- Ta8SiC3 (P-3m1): DFT-HSE06 calculated band gap 0.00 eV
- GaAg2BTe4 (I-4): HSE12s calculated band gap 1.77 eV
- TiZr2Si2 (P4/mbm): DFT (LDA) calculated band gap 0.00 eV
- ordered AlAs0.5Sb0.5 (Pmm2): DFT-HSE06 calculated band gap 1.24 eV